Calculated properties

Ba2SrTi3O9 (Pm, No. 6) / r2SCAN meta-GGA / ΔH_f -3.4 eV per atom
In3AlGa2Se6, sheet / HSE06@PBE (remark: doubtful) / CBM depth below vacuum 4.0 eV
ordered Cd0.5Zn0.5O (P4/mmm, No. 123) / DFT (PBE) (remark: without LO-TO splitting) / maximum zone-center phonon frequency (no LO-TO splitting) 453 cm⁻¹
In2NSb (P-4m2, No. 115) / RPBE (remark: doubtful) / DOS within ~0.2 eV of E_F 0.395 states/eV per atom